Formula & Space group & Case & lab value & Functional & Result \\
\hline
C$_{4}$H$_{2}$S$_{4}$ & No. 1 & - & - & rev-vdW-DF2 & density 1.86 g/cm³; energy above competing phases 267 meV/atom \\
CuIn$_{2}$AsSe$_{2}$ & No. 119 & - & - & r2SCAN+rVV10 & density 5.71 g/cm³; energy above competing phases 10 meV/atom; cohesive energy 3.45 eV/atom; states at Fermi level 0.00 per eV per atom \\
K$_{2}$BiIO$_{6}$ & No. 225 & - & - & PBE & density 5.55 g/cm³; energy above competing phases 24 meV/atom; cohesive energy 3.45 eV/atom \\
Zr$_{2}$O$_{3}$ & No. 115 & - & - & PBE & density 6.70 g/cm³; energy above competing phases 29 meV/atom; cohesive energy 7.43 eV/atom; states at Fermi level 0.16 per eV per atom \\
Cr2SiO4 & Fddd & - & - & r2SCAN+U & density 4.23 g/cm³; energy above competing phases 90 meV/atom \\
Ba$_{3}$MgZn$_{2}$Si$_{3}$ & No. 189 & - & - & r2SCAN & density 4.28 g/cm³; energy above competing phases 53 meV/atom; cohesive energy 3.17 eV/atom; states at Fermi level 0.18 per eV per atom \\
FeCo$_{2}$B & No. 62 & - & - & r2SCAN & density 8.05 g/cm³; energy above competing phases 74 meV/atom; cohesive energy 5.26 eV/atom; states at Fermi level 0.59 per eV per atom \\
K2NiF5 & P4/mmm & - & - & r2SCAN+U & density 3.00 g/cm³; energy above competing phases 1 meV/atom \\
PbMgF$_{6}$ & No. 148 & - & - & r2SCAN+rVV10 & density 5.47 g/cm³; energy above competing phases -23 meV/atom; cohesive energy 4.07 eV/atom \\
Y$_{5}$NiGa$_{2}$ & No. 69 & - & - & r2SCAN & density 5.38 g/cm³; cohesive energy 4.33 eV/atom \\
Cr5BeB4 & P4/m & - & - & r2SCAN & density 6.12 g/cm³; energy above competing phases 14 meV/atom; cohesive energy 4.96 eV/atom; states at Fermi level 0.26 per eV per atom \\
Cr$_{3}$O$_{4}$ & No. 141 & - & - & r2SCAN+U & density 5.02 g/cm³; energy above competing phases 81 meV/atom \\
La$_{3}$MnN$_{3}$ & No. 63 & - & - & r2SCAN & density 6.81 g/cm³; cohesive energy 5.40 eV/atom; states at Fermi level 0.31 per eV per atom \\
CaGa$_{2}$O$_{4}$ & No. 59 & - & - & r2SCAN+rVV10 & density 4.96 g/cm³; energy above competing phases 29 meV/atom; cohesive energy 5.31 eV/atom \\
CuInP$_{2}$Se$_{6}$ & No. 159 & - & - & r2SCAN & density 4.69 g/cm³; cohesive energy 3.13 eV/atom \\
Cs$_{2}$SiF$_{6}$ & No. 225 & - & - & r2SCAN & density 3.86 g/cm³; energy above competing phases -87 meV/atom; cohesive energy 4.66 eV/atom \\
Tb2Mg2Ru & I4/mmm & - & - & r2SCAN & density 6.51 g/cm³; energy above competing phases -6 meV/atom; states at Fermi level 0.52 per eV per atom \\
Cs$_{2}$LuAlO$_{4}$ & No. 4 & - & - & r2SCAN & density 5.55 g/cm³; cohesive energy 5.38 eV/atom \\
Ba$_{3}$AlAs$_{3}$ & No. 64 & - & density 4.87 g/cm³ (orthorhombic, 200 K, from X-ray cell) & r2SCAN & density 4.78 g/cm³; energy above competing phases -46 meV/atom; cohesive energy 3.90 eV/atom \\
CoVO$_{4}$ & No. 63 & - & - & r2SCAN & density 4.55 g/cm³; energy above competing phases 21 meV/atom; cohesive energy 5.44 eV/atom \\
Ag$_{3}$MnV$_{2}$O$_{8}$ & No. 2 & - & - & r2SCAN+U & density 5.58 g/cm³; energy above competing phases 1 meV/atom \\
PbLuAuSe$_{3}$ & No. 63 & - & - & rev-vdW-DF2 & density 8.45 g/cm³; energy above competing phases 54 meV/atom \\
Ba$_{2}$Ti$_{2}$Nb$_{3}$O$_{9}$ & No. 123 & - & - & r2SCAN & density 6.35 g/cm³; energy above competing phases 59 meV/atom; cohesive energy 6.56 eV/atom; states at Fermi level 0.30 per eV per atom \\
VPtSi & Pnma & no spin & - & r2SCAN & density 10.84 g/cm³; cohesive energy 5.67 eV/atom; states at Fermi level 0.66 per eV per atom \\
Sr$_{2}$FeTcO$_{6}$ & No. 12 & - & - & r2SCAN & density 5.69 g/cm³; energy above competing phases 32 meV/atom; cohesive energy 5.49 eV/atom; states at Fermi level 0.32 per eV per atom \\
PdGeI$_{6}$ & No. 146 & - & - & rev-vdW-DF2 & density 5.65 g/cm³; energy above competing phases 38 meV/atom \\
chalcopyrite AgInS2 & I-42d & - & density 5 g/cm³ (chalcopyrite, low-temperature form) & r2SCAN+rVV10 & density 4.91 g/cm³; energy above competing phases -10 meV/atom; cohesive energy 3.55 eV/atom \\
TlMnZrF$_{7}$ & No. 63 & - & - & r2SCAN+U & density 5.29 g/cm³; energy above competing phases -7 meV/atom \\
BaReO$_{3}$ & No. 12 & NM calculation & - & r2SCAN & density 7.19 g/cm³; cohesive energy 5.93 eV/atom \\
FeF4 & P42/mnm & - & - & r2SCAN+U & density 3.42 g/cm³; energy above competing phases 69 meV/atom \\
K$_{2}$PdH$_{4}$ & No. 139 & - & - & r2SCAN & density 2.42 g/cm³; energy above competing phases -34 meV/atom; cohesive energy 2.52 eV/atom \\
Cs$_{4}$MnS$_{4}$ & No. 2 & - & - & r2SCAN & density 3.66 g/cm³; energy above competing phases 59 meV/atom; cohesive energy 3.17 eV/atom \\